{"formula": "α-cristobalite SiO2(101) with 4.9 single silanols per nm²", "case": "band of the O-H stretch of weakly hydrogen-bonded OH bonded to Si (the higher in wavenumber of 2 such; one mode per cell) at the reacting site before the step O-SiMe3* + Sn(NMe2)4 → O-Sn(NMe2)3* + SiMe3(NMe2) (earlier: SiMe3(NMe2) binds at O-H and loses NMe2 as HNMe2), 1.6 nm² cell", "xc": "PBEsol", "mean length of the bonds involved in the stretch [Å]": 0.978}